Calculated properties

[PBEsol] Ca3Pd7Ag2 [C2/m], neutral Pd vacancy (6-fold site), 36-atom cell, from the pure elements (remark: doubtful: it relaxed to a cell whose proportions differ from the given one's by over 8%): defect formation energy = 1.70 eV
[PET-MAD-S 1.6 (machine-learned potential)] Sr2PtI [P21/m], neutral I vacancy, 32-atom cell, from the pure elements: defect formation energy = 3.82 eV
[MACE-MPA-0 (machine-learned potential)] TiZr2GeO8 [C222, #21], neutral antisite Zr on the Ti sublattice (Zr_Ti), 48-atom cell, from the pure elements: defect formation energy = -0.89 eV
[HSE06] Fe2ScBa3O9 [P-3m1, #164], neutral antisite Sc on the Ba sublattice (Sc_Ba) (site 2 of 2), 30-atom cell, from the pure elements (remark: doubtful: it includes the strain energy of another functional's geometry): defect formation energy = -2.72 eV
[r2SCAN] ordered Hf0.5Ti0.5Al2 [F-43m, #216], neutral antisite Ti on the Hf sublattice (Ti_Hf), 48-atom cell, from the pure elements: defect formation energy = 0.37 eV
[OFR2] Al4Ga2N5As [Cm, #8], neutral antisite Al on the Ga sublattice (Al_Ga) (next to 4 N), 24-atom cell, from the pure elements (remark: doubtful: it includes the strain energy of another functional's geometry): defect formation energy = -1.60 eV
[optPBE-vdW] InGa2AlSb4 [I-4], neutral Sb-on-Al antisite, 32-atom cell, from the pure elements (remark: doubtful: it includes the strain energy of another functional's geometry): defect formation energy = 2.01 eV
[LDA] Zn3Cs2S4 [Ibam, #72], neutral Cs vacancy defect (Vac_Cs), 36-atom cell, from the pure elements (remark: doubtful: it includes the strain energy of another functional's geometry): defect formation energy = 3.51 eV
[HSE06] Y2Pd4CuGa3 [P-4m2], neutral Ga-on-Cu antisite, 40-atom cell, from the pure elements (remark: doubtful: it includes the strain energy of another functional's geometry): defect formation energy = -0.73 eV
[r²SCAN+rVV10] RuZrI6 [P31m, #157], neutral antisite Zr on the I sublattice (Zr_I) (site 2 of 2), 24-atom cell, from the pure elements (remark: doubtful): defect formation energy = 2.84 eV
[AM05] ordered PbS0.4Se0.4Te0.2 [Cm, #8], neutral Li interstitial (Li_i), 30-atom cell, from the pure elements (remark: doubtful: it includes the strain energy of another functional's geometry): defect formation energy = -0.49 eV
[PET-OMAD-S (machine-learned potential)] InPd5Sc6 [C2/m, #12], neutral Pd vacancy defect (Vac_Pd) (site 3 of 3), 24-atom cell, from the pure elements: defect formation energy = 2.23 eV
[PET-OMat-S (machine-learned potential)] Y8NSe3S3 [R-3m], neutral S-on-Se antisite, 30-atom cell, from the pure elements: defect formation energy = -0.46 eV
[PBEsol] Pd5Fe3 [Cmmm, #65], neutral Fe vacancy defect (Vac_Fe) (next to 2 Fe and 10 Pd), 32-atom cell, Pd-rich: defect formation energy = 1.24 eV
[r²SCAN+rVV10] SnPb3S4 [Amm2, #38], neutral antisite Sn on the S sublattice (Sn_S) (next to 3 Pb and 2 Sn), 24-atom cell, from the pure elements: defect formation energy = 3.05 eV
[r2SCAN] AlMoTa2N2 [P4/nmm, #129], neutral Ta vacancy defect (Vac_Ta) (site 1 of 2), 48-atom cell, from the pure elements (remark: doubtful): defect formation energy = 2.59 eV
[r²SCAN+SOC] Sc6GeAs2Te3 [P-1, #2], neutral antisite Te on the Sc sublattice (Te_Sc) (next to 1 As, 2 Ge and 3 Te), 36-atom cell, from the pure elements (remark: doubtful: it includes the strain energy of another functional's geometry): defect formation energy = 3.58 eV
[PET-OMat-S (machine-learned potential)] HgCd3Mg2Te6 [P-4m2, #115], neutral Te vacancy defect (Vac_Te) (site 2 of 3), 24-atom cell, from the pure elements: defect formation energy = 2.64 eV
[HSE06] Ba2TlNbO6 [R-3], neutral H interstitial, 30-atom cell, from the pure elements (remark: doubtful: it includes the strain energy of another functional's geometry): defect formation energy = 0.95 eV
[r2SCAN] SrPtAl6 [P4/mmm], neutral H interstitial, 32-atom cell, from the pure elements: defect formation energy = 0.56 eV
[PBEsol] Ni3Pt4Fe [P4mm, #99], neutral Ni vacancy defect (Vac_Ni) (next to 2 Fe, 6 Ni and 4 Pt), 32-atom cell, from the pure elements: defect formation energy = 1.55 eV
[r2SCAN] Al3In3As2Sb4 [Cm, #8], neutral Al vacancy defect (Vac_Al) (next to 2 As and 2 Sb), 36-atom cell, from the pure elements (remark: doubtful): defect formation energy = 2.42 eV
[HSE06] Ag2Cu [P4/mmm], neutral He interstitial, 24-atom cell, Ag-rich (remark: doubtful: it includes the strain energy of another functional's geometry): defect formation energy = 3.16 eV
[r2SCAN] Sn3Zn6Ba2 [P31m, #157], neutral Zn vacancy defect (Vac_Zn) (7-fold site), 33-atom cell, from the pure elements: defect formation energy = 0.77 eV
[r2SCAN] GeSi4C4Sn [Cm], neutral C-on-Si antisite (4-fold site), 30-atom cell, from the pure elements: defect formation energy = 4.16 eV
[r2SCAN] ferroelectric RbH2PO4 [Fdd2, #43], neutral H vacancy defect (Vac_H), 32-atom cell, from the pure elements: defect formation energy = 3.08 eV
[PBEsol] ordered CoGe0.625Si0.375 [R3, #146], neutral antisite Co on the Ge sublattice (Co_Ge) (site 3 of 3), 32-atom cell, from the pure elements: defect formation energy = 1.27 eV
[HSE06] ordered Cd0.8Hg0.2S0.8Se0.2 [Cm, #8], neutral S vacancy defect (Vac_S) (site 1 of 4), 30-atom cell, from the pure elements: defect formation energy = 3.03 eV
[r²SCAN+rVV10] RhCr2N [P-6m2, #187], neutral Cr vacancy defect (Vac_Cr), 36-atom cell, from the pure elements: defect formation energy = 2.26 eV
[HSE06] RhIrBaB2 [I-4m2, #119], neutral H interstitial (H_i), 25-atom cell, from the pure elements (remark: doubtful: it includes the strain energy of another functional's geometry): defect formation energy = -0.55 eV
[MACE-MPA-0 (machine-learned potential)] NiRh5S8 [I-4m2, #119], neutral S vacancy defect (Vac_S) (next to 4 Rh), 28-atom cell, from the pure elements: defect formation energy = 1.75 eV
[SG4] Bi3In4 [R-3, #148], neutral C interstitial (C_i), 28-atom cell, In-rich (remark: doubtful: it includes the strain energy of another functional's geometry): defect formation energy = 2.89 eV